According to TASK, Mg6SeS2Te3 (P31m, no. 157) (+1% biaxial strain in (0001), no Poisson relaxation) has a calculated bandgap energy of 3.83 eV. According to r2SCAN, SrBiCuS2Se (Cmcm) has a calculated bandgap energy of 1.52 eV. At the rev-vdW-DF2 level, Pt4ZrHfSc2La2 (C222, no. 21) shows a calculated bandgap energy of 0.00 eV. At the HSE06+D3 level, SiF4 (C2/c) shows a calculated bandgap energy of 10.26 eV. According to LAK, Al4PtCo2 (R-3m, no. 166) has a calculated bandgap energy of 0.00 eV. At the PBEsol+DMFT level, Mn4WHf (F-43m, no. 216) (ε_[111] = +4.5%, uniaxial) shows a calculated bandgap energy of 0.00 eV. At the r2SCAN+rVV10 level, NaIn4I5 (R-3m) (+3.6% biaxial strain in the (0001) plane) shows a calculated bandgap energy of 1.52 eV. According to HISS, TaPt2Se3Te3 (Cm) has a calculated bandgap energy of 0.00 eV. According to HSE06, NiPt4Fe5 (P4/mmm, no. 123) (ε_[001] = -1.5%, uniaxial) has a calculated bandgap energy of 0.00 eV. At the r2SCAN level, Cd2Hg2S3Se (Pmm2, no. 25) shows a calculated bandgap energy of 0.41 eV. According to LDA, LiKSe (P4/nmm, no. 129) has a calculated bandgap energy of 2.36 eV. At the HSE06 level, SrCaPtCuAl4 (C2) (Amm2 order) shows a calculated bandgap energy of 0.00 eV. At the HSE06 level, MoMnAs (P-43m) (+0.75% uniaxial strain along [110]) shows a calculated bandgap energy of 0.00 eV. At the LDA level, SrLaZn2Si2 (P-3m1) shows a calculated bandgap energy of 0.00 eV. At the rVV10 level, C46H26Br6N8O12 (P-1) (at 3 GPa) shows a calculated bandgap energy of 1.18 eV. According to LDA, PdNi2Pt4Fe (Pm, no. 6) (lattice parameters set to FeCo4Ni2Pd values) has a calculated bandgap energy of 0.00 eV. According to PBEsol+DMFT, Co7Rh (Fm-3m, no. 225) ((001) in-plane biaxial strain of +1.5%) has a calculated bandgap energy of 0.00 eV. According to r2SCAN+rVV10, HfSn3SSe7 (Cm, no. 8) (ε_[010] = +1%, uniaxial) has a calculated bandgap energy of 0.18 eV. According to HSE06, Cs2CuF4 (I4/mmm) (remark: doubtful) has a calculated bandgap energy of 3.12 eV. According to DD-r2SCANH, GaAl3P3As (Pm) has a calculated bandgap energy of 2.21 eV. At the AM05 level, SnHgPb2Te4 (R3m, no. 160) shows a calculated bandgap energy of 0.00 eV. According to HSE06, AuAgV6 (Pm-3, no. 200) has a calculated bandgap energy of 0.00 eV. At the HSE06 level, Sn2Ir2Mg (P4/nmm, no. 129) shows a calculated bandgap energy of 0.00 eV. According to HSE06, WMoZrO8 (Cm, no. 8) (ε_[010] = -1.5%, uniaxial) has a calculated bandgap energy of 4.18 eV. According to r2SCAN, GaNdO3 (Pm-3m, no. 221) has a calculated bandgap energy of 0.00 eV. Measurements on GaNdO3 (Pnma) find a band gap of 3.8 eV (single crystal). At the PBEsol+DMFT level, D019 SnTi3 (P63/mmc, no. 194) shows a calculated bandgap energy of 0.00 eV. At the HSE06 level, Sr2BiI (R-3m) (P2/m order with 50% unlike pairs) shows a calculated bandgap energy of 1.56 eV. According to r2SCAN, Zn2Ca3Sr3 (P2/m, no. 10) has a calculated bandgap energy of 0.00 eV. According to HSE06+D3(BJ), orpiment (As2S3) (P21/c, no. 14) ((010) in-plane biaxial strain of +2%) has a calculated bandgap energy of 2.84 eV. Measurements on unstrained As2S3 (monoclinic, P21/c) find a band gap of 2.5 eV. According to GW (G0W0 from r2SCAN), AlGa7TeSe7 (P3m1, no. 156) (pressurized to 1 GPa) has a calculated bandgap energy of 1.65 eV. At the vdW-DF3-opt2 level, CH4N2Se (P-421m, no. 113) ((001) in-plane biaxial strain of +1%) shows a calculated bandgap energy of 3.25 eV. At the WC level, SnBa3S4 (P4/mmm, no. 123) shows a calculated bandgap energy of 0.94 eV.